Computed values

crystal, symmetry, theory, result
LaCeH4, P4/mmm, r²SCAN, mean atomic volume 14.7 Å3/atom
manganese iron germanide (MnFe2Ge2), #51, r²SCAN, average atomic basin volume of manganese from Bader analysis 12.0 Å³; average atomic basin volume of iron from Bader analysis 11.6 Å³; average atomic basin volume of germanium from Bader analysis 17.6 Å³
Y-Rh-Zn compound Y8RhZn2, #12, r²SCAN, paramagnetic Curie–Weiss temperature 12 K
Ca-Pd-Ga-Al compound Ca2PdGa3Al4, #115, r²SCAN, bulk modulus B0 72 GPa
MnIn2AlSe6, C2/c, r²SCAN+rVV10, principal EFG component Vzz at the Mn site -0.73 ×10²¹ V/m²; EFG asymmetry (Mn) 0.75; size of the Mn NMR quadrupolar coupling CQ 5.82 MHz; highest ν_NQR(Mn) 1.61 MHz; principal EFG component Vzz at the In site 6.67 ×10²¹ V/m²; EFG asymmetry (In) 0.85
Zn4P6ON12, #217, r²SCAN, elastic stiffness constant C11 264 GPa; elastic stiffness constant C12 121 GPa; elastic stiffness constant C44 108 GPa
Ca-Cu-Zn compound CaCuZn4, #51, r²SCAN, mean atomic volume 17.0 Å3/atom
Ti5RuRh4, P4/mmm, r²SCAN, intraband plasma frequency 4.93 eV; √⟨v_F²⟩ 3.76 ×10⁵ m/s; resistivity–mean free path product (ρλ) 7.93 ×10⁻¹⁶ Ω m²; lowest Drude plasma frequency 3.51 eV; largest principal value of ωp 5.51 eV; ρ × λ (best axis) 6.29 ×10⁻¹⁶ Ω m²
LaCuSbO, #129, r²SCAN, ε2 at 0.5 eV excluding the intraband (Drude) term 6.8; ε2 at 0.75 eV excluding the intraband (Drude) term 9.8; ε2 at 1 eV excluding the intraband (Drude) term 10; ε2 at 1.25 eV excluding the intraband (Drude) term 5.1; ε2 at 1.5 eV excluding the intraband (Drude) term 3.1; ε2 at 2 eV excluding the intraband (Drude) term 1.8
scandium cobalt carbide (Sc2Co17C2), #12, r²SCAN, spontaneous magnetization 1.38 T; spin polarization P at the Fermi energy -53 %
As2OS2, #1, r²SCAN+rVV10, in-plane me* 0.87 m₀; conduction-band density-of-states effective mass 0.69 m₀; Nc at 300 K 1.4e+19 cm^-3; energy separation to the next conduction band 0.64 eV; effective mass of a hole (m*h) 0.58 m₀; intralayer hole effective mass 0.86 m₀
potassium sodium tin arsenide (K3Na2SnAs3), #64, r²SCAN+rVV10 shifted to the HSE06 gap, "n (E ∥ a, λ = 589 nm) 3.34; index of refraction along b at a wavelength of 589 nm 3.22; refractive index for 589 nm light polarised parallel to the c-axis 3.08"